Computed values

| crystal | symmetry | case | method | remark | result |
|---|---|---|---|---|---|
| Ta₃CrAl₂C₂ | P3m1, trigonal | - | r2SCAN | - | a-axis lattice constant 3.036 angstrom; c 13.52 angstrom |
| Zr₃MnAl₃Si₂ | P-62m, hexagonal | neutral zirconium vacancy (VZr), 27-atom cell, from the pure elements | PBEsol | - | energy of formation 3.20 eV |
| V3C | Pnma | - | SevenNet-0 (machine-learned potential) | without LO-TO splitting | highest phonon wavenumber at q = 0 (without LO–TO splitting) 569 cm⁻¹ |
| LaAu₂Zn₂ (1 0 0) | I4/mmm, tetragonal | 4.1 Å film | r2SCAN+SOC | doubtful | average DOS within approximately ±0.2 eV of the Fermi level 0.686 states/eV per atom |
| RbMgBiCl₆ | P312, trigonal | neutral argon interstitial (Arᵢ), 27-atom cell | HSE06+SOC | - | theoretical max. energy gap near EF 3.946 eV; theoretical highest occupied to lowest unoccupied eigenvalue gap 3.946 eV |
| ZrI₂Cl | Amm2, orthorhombic | neutral iodine vacancy (VI) (site 3 of 3), 32-atom cell, from the pure elements | PET-MAD-S 1.6+D3(BJ) (machine-learned potential) | - | energy of formation 3.31 eV |
| Rb₂NiSb₂ | Cmcm, orthorhombic | - | PBEsol | without LO-TO splitting | highest phonon wavenumber at q = 0 (without LO–TO splitting) 277 cm⁻¹ |
| KAg₃ZrS₄ | P-43m, cubic | - | GW (G₀W₀@HSE06) | - | theoretical Eg 2.77 eV |
| Mg4Zn3 | P63/m | (0001) surface, 6.9 Å film | MACE-MPA-0 (machine-learned potential) | - | surface energy per unit area 0.61 J/m² |
| In₄Al₃AsSb₆ | Cm, monoclinic | neutral indium vacancy (VIn) (site 3 of 4), 42-atom cell | LDA | - | theoretical highest occupied to lowest unoccupied eigenvalue gap 0.000 eV |
| TiW4CN4 | Amm2 | - | PBEsol | - | average DOS within approximately ±0.4 eV of the Fermi level 0.338 states/eV per atom |
| Hf4PtS10 | C2/m | - | vdW-DF-C09 | doubtful | CBM effective mass 0.90 m_e |
| CaSc2Zn9 | C2/m | (100) surface, 8.5 Å film | BLYP | - | average DOS within approximately ±0.2 eV of the Fermi level 0.693 states/eV per atom |
| 1T-PtSe2 | P-3m1 | Pb substituting for Pt, 1 in 9 | r2SCAN+rVV10 | doubtful: it includes the strain energy of another functional's geometry | substitution energy 1.07 eV |
| Cu2ZnSnS4 | I-4 | - | r2SCAN+SOC | - | theoretical max. energy gap near EF 0.467 eV; theoretical highest occupied to lowest unoccupied eigenvalue gap 0.467 eV |
| InAg₆Al | P4/mmm, tetragonal | - | PBEsol | - | average DOS within approximately ±0.4 eV of the Fermi level 0.282 states/eV per atom |